Computed values

We ran LAK ΔSCF on r2SCAN geometries on the O atom (of those within 4 Å) whose 1s level changes most at an O vacancy holding one H (charge -1; with two electrons trapped on metals) in amorphous 10:1:1 indium-gallium-zinc oxide (remark: not checked against measurements; a learned potential made the glass; most sites may ionize in a larger cell; some sites include a lasting rearrangement of the glass; most sites are probably less stable than at charge +1) and found that its site-to-site variation (1σ) in the O 1s core-level shift across 9 sites is 0.36 eV. When an O atom (bonded to 1 In, 1 Ga and 2 Zn; 2.92 Å from the defect) at an O vacancy (charge 0; the missing O was bonded to 3 In and 1 Zn; nearest metals In at 1.5 Å, In at 2.0 Å, In at 2.4 Å, Zn at 2.5 Å and Zn at 3.1 Å) in InGaZnO4 in the amorphous state is calculated with LAK on r2SCAN geometries (remark: such values missed their lab check; a learned potential made the glass), the oxygen-17 quadrupolar coupling C_Q is 2.58 MHz. When interstitial carbon atom at an I₂-type stacking fault on (0001) in Ru [P63/mmc] is calculated with RPBE on r2SCAN geometries (remark: not checked against measurements), the segregation energy at the lowest-energy site in the fault (negative = bound) is -1.540 eV. When the surface reaction cyclo[CCH2CHCHCHCH2CH2CH](ads) → cyclo[CCHCH2CH2CHCHCHCH](ads) + H(ads) on IrSi(011) (Si termination, b < a < c setting) is calculated with RPBE//rev-vdW-DF2 (remark: not checked against measurements), the reaction energy for separately adsorbed reactants and products is 0.31 eV. When the etch step (*N)3Si(NH2) + HF(g) + H2O(g) → (*N)3SiF + H2O(g) + NH3(g) (HF replacing NH2, with H2O as the proton's relay) on a-Si3N4 surface at coverages of 4.3 nm⁻² for NH2 and 4.3 nm⁻² for NH (scission of the 1.72 Å bond at the Si with starting Si-N bonds of 1.72, 1.75, 1.77 and 1.77 Å, in-plane cell area 1.16 nm²) is calculated with r2SCAN+rVV10 (remark: one patch of a glass that a learned potential made; one site of one small amorphous model; the saddle covers only a later part of the step; the surface is metastable, as it has a lower form), the change in the slab's outward dipole per simulation cell on going from the unreacted surface to the saddle point is -0.11 e Å, the charge q on the reacting Si at the TS geometry by Hirshfeld partitioning is 0.51 e, the charge q on the reacting N at the TS geometry by Hirshfeld partitioning is -0.20 e, the charge q on the reacting F at the TS geometry by Hirshfeld partitioning is -0.19 e and the charge q on the reacting O at the TS geometry by Hirshfeld partitioning is -0.29 e. When the •Si≡C3 defect near the Al2O3/4H-SiC(0001) interface (0.8 Å into the 4H-SiC from interface 1, the Si face, (0001), of 4H-SiC against Al2O3, total charge +1, reaction: Si-H → bare Si + H in a nearby bond) is calculated with r²SCAN (remark: one path at one site in one model; the end is hardly a minimum; the same calculation in HSE06 missed its lab check), the energy of the final state relative to the neutral passivated site alone and a hole at the valence edge of 4H-SiC is 2.66 eV. When hydrogen at the coincidence-lattice interface between the (111) face of Ir and the (0001) face of Ti (one impurity atom per 1.02 nm², near-coincidence match of 16:13 surface cells, in-plane rotation 13.9°, misfit accommodated by straining the titanium 2.7% and 2.7%) is calculated with r²SCAN (remark: not checked against measurements; an idealized interface, with no sites tried inside the Ti; the interface's composition is only metastable; a lower structure may exist), the E_seg,min (from a bulk Ir interstitial site, negative if bound) is -1.90 eV. When oxygen-vacancy–fluorine complex near the interface of an amorphous Al2O3 film on amorphous InGaZnO4 (2.5 angstroms inside the InGaZnO4 (amorphous) from interface 2) is calculated with HISS (remark: one site in one model; a nearby site is lower; a lower state of another sort isn't counted; a lower structure may be missing; not checked against measurements), the E_reaction (passivation, F2 reservoir) at E_F = E_midgap of amorphous InGaZnO4, negative for exothermic is -3.26 eV and the passivation energy relative to HF less 1/2 H2, E_F at midgap of amorphous InGaZnO4 (negative if exothermic) is -0.22 eV. We ran ωB97X-D3(BJ) on gaseous HfCl3(NSi2H6)⁺ (doublet, cation of: trichloro(disilylamido)hafnium) and found that its Hf–Cl distance (center to ligand) is 2.293 Å, its R_Hf–N is 2.159 Å, its min ∠Cl-Hf-Cl is 115 °, its largest Cl–Hf–Cl bond angle is 116 °, its smallest angle subtended at hafnium by its chlorine and nitrogen neighbours is 102 ° and its largest ∠Cl–Hf–N is 103 °. When an O atom (bonded to 4 In at 2.17 to 2.27 Å) in In2O3 in the amorphous state (pristine structure from quench run 4) is calculated with HSE06 on r2SCAN geometries (remark: such values missed their lab check; a learned potential made the glass), the oxygen-17 quadrupolar coupling C_Q is 2.70 MHz. When W replacing Pt at the coherent twin interface with (111) twin plane in Pt [Fm-3m] is calculated with r²SCAN, the tungsten Bader net charge at the nearest site to the fault plane is 1.52 e, the distance between tungsten and its closest atom, for W on the site nearest the fault plane is 2.733 Å, the QTAIM charge of W at a site remote from the fault is 1.53 e, the d_NN(W) far from the fault is 2.73 Å and the V_rel (far from the fault) is -0.1 Å³. We ran r²SCAN on the 18 O atoms (those within 4 Å of the defect) at an O vacancy holding two H (charge 0; as two H on metals; the missing O was bonded to 2 Ga and 1 Zn; nearest metals Ga at 1.8 Å, Zn at 2.0 Å, Zn at 2.5 Å, Zn at 2.6 Å and Zn at 3.5 Å) in amorphous ternary oxide containing gallium and zinc in a mole ratio of 1 to 2 (remark: not checked against measurements; a learned potential made the glass; includes a lasting rearrangement of the glass) and found that its initial-state ⟨E_B(defect) − E_B(no defect)⟩ for the O 1s level of the same atoms is -0.17 eV. When a Zn atom (neighbours O at 1.89, 2.00, 2.05 and 2.06 Å; nearest metal In at 2.77 Å; 2.06 Å from the defect) at an O vacancy (charge +1; the missing O was bonded to 2 In and 1 Zn; nearest metals In at 2.0 Å, Zn at 2.1 Å, In at 2.3 Å, In at 3.1 Å and Zn at 3.8 Å) in amorphous In-Zn oxide (In:Zn = 1:1) is calculated with HSE06 on r2SCAN geometries (remark: a learned potential made the glass; it may ionize in a larger cell; this form is never the stable one in HSE06), the site-projected s spin magnetisation (PAW sphere) is 0.001 electrons, the α minus β p-electron population in the atom's PAW sphere is 0.002 electrons and the d-orbital spin population in the atom's PAW sphere is 0.006 electrons. When the reaction O-H* + MoO2Cl2 → O-MoO2Cl* + HCl (first ligand exchange) on Si(100)-(2×1) with 0.5 ML OH and 0.5 ML H, one of each per dimer, every OH on the same side of the dimer row (lateral cell area of 1.18 nm²) is calculated with HSE06-D3(BJ)//r2SCAN+rVV10 with a ωB97M-V cluster correction (remark: not checked against measurements), the adsorption energy before reaction, E(adsorbed) − E(separated) is -1.08 eV, the reaction energy ΔE, separated reactants → separated products is -0.41 eV, the reaction energy excluding product desorption (separated reactants to adsorbed products) is -0.57 eV and the energy needed to release the adsorbed product into the gas phase is 0.16 eV. When gaseous RuI2(CO)2⁻ (doublet, anion of: dicarbonyldiiodoruthenium) is calculated with ωB97X-D3(BJ), the q_Hirshfeld(Ru) is 0.19 e, the partial charge per I atom (Hirshfeld) is -0.43 e, the stockholder (Hirshfeld) charge on each carbon monoxide ligand is -0.17 e, the Hirshfeld ρ_s(Ru) is 0.99, the spin population (Hirshfeld) of each iodine atom is 0.00 and the Hirshfeld spin population ρ_s of each carbonyl is 0.00. We ran r2SCAN + T-matrix and Boltzmann transport on La on the Mg site in rock-salt MgO (q = +1, no scattering by free electrons or holes) (remark: this method missed its lab check on dopants that give free carriers; the defect's scattering is probably a little low) and found that its defect concentration giving Δκ_L/κ_L,0 = −10% at 300 K is 1.4e+19 cm⁻³ and its defect concentration giving Δκ_L/κ_L,0 = −50% at 300 K is 2e+20 cm⁻³. We ran dielectric-dependent r2SCAN hybrid on r2SCAN geometries on O_Te at the perfect screw dislocation in CdTe [F-43m] (Burgers vector 1/2⟨110⟩, line along ⟨110⟩, core structure: shuffle set, in the middle of a six-membered ring, one defect per 18.5 Å of line) (remark: the same calculation in r2SCAN missed its lab check in Si) and found that its E_b to the dislocation (q = 0, E_b > 0 attractive) is 0.71 eV. We ran LAK ΔSCF on r2SCAN geometries on an O atom (bonded to 4 Al at 1.89 to 2.03 Å; 3.9 Å into the amorphous Al2O3 from the electrode's outer plane) in a stack of amorphous Al2O3 layer between (001)-oriented TiN electrodes (remark: atoms' shifts narrowly missed their lab check; one small model of the interface; the stack has a lower, rebuilt form; the oxide's binding energies are probably too high) and found that its Fermi-level-referenced O 1s binding energy (calibrated with one measured line) is 532.95 eV. We ran ωB97M-V//ωB97X-D3(BJ) on an intermediate formed en route from SiH3N(CH3)2 and SiHCl3 to SiH3SiCl3 and HN(CH3)2 in the gas phase (S = 0, reacting bonds present: only the original Si-N and the newly formed H-N) (remark: not checked against measurements) and found that its enthalpy at 298 K with respect to the infinitely separated reactants is 74.4 kJ/mol. We ran r2SCAN+rVV10 on ZrO2:Sc (6.25 cat%) in the monoclinic P21/c phase with compensating V_O on 1.56% of sites (lattice-matched to the polar phase's (111) plane under +2% biaxial strain, own minimum-energy orientation, cation disorder from a single Zr30Sc2O63 SQS) and found that its average Bader charge of Sc is 2.11 e, its average Bader charge of Zr is 2.68 e and its average Bader charge of O is -1.34 e. We ran DD-r2SCAN on Ge on the Zr site in monoclinic ZrO2 (total magnetic moment 1 μB for q = -1 and 0 μB for q = -2) (remark: one charge is never the lowest (negative U); the host also self-traps holes; such barriers missed their lab check, and real ones can be far lower) and found that its height of the crossing point above the initial-state minimum in the configuration coordinate diagram, hole capture at q = -2 is 2.01 eV and its Marcus activation energy for hole capture by the defect in charge state -2 is 1.70 eV. When 1.9 HF/nm² adsorbed on hydroxylated monoclinic HfO2(001) with an initial bridging-OH coverage of 7.6 nm⁻² (A = 1.05 nm² per surface cell) is calculated with rev-vdW-DF2//r2SCAN+rVV10, the vacuum level shift relative to the unmodified surface, referenced to the electrostatic potential deep in the slab is -0.20 eV. When Ti in place of one Si atom in the top plane of the Si-terminated MnP-type RhSi(011) surface (axis convention b < a < c) is calculated with r2SCAN+rVV10 on rescaled rev-vdW-DF2 geometries (remark: the same calculation in rev-vdW-DF2 missed its lab check on pure metals), the substitution energy of Ti for Si relative to bulk Ti and bulk Si is 0.68 eV and the E_seg (vs. equivalent site 4.2 Å deep, negative when this site is preferred) is -0.45 eV. We ran HSE06 on r2SCAN geometries on a Zn atom (neighbours O at 1.95, 1.97, 2.03 and 2.12 Å; H at 2.11 Å; nearest metal Zn at 2.91 Å; 2.11 Å from the defect) at interstitial H (charge 0; as H on metal; nearest metals Zn at 1.8 Å, Zn at 1.8 Å, Zn at 2.1 Å, Zn at 2.4 Å and Ga at 3.0 Å) in amorphous 1:3:6 indium-gallium-zinc oxide (remark: a learned potential made the glass; the structure isn't a minimum in HSE06; the isotropic part lacks core polarization; this form is never the stable one in HSE06) and found that its ⁶⁷Zn Fermi contact coupling constant is -14.0 MHz, its ⁶⁷Zn hyperfine principal value (smallest in magnitude) is -11.2 MHz, its ⁶⁷Zn hyperfine principal value (intermediate in magnitude) is -14.5 MHz and its ⁶⁷Zn hyperfine coupling A_zz (largest-magnitude principal value) is -16.5 MHz.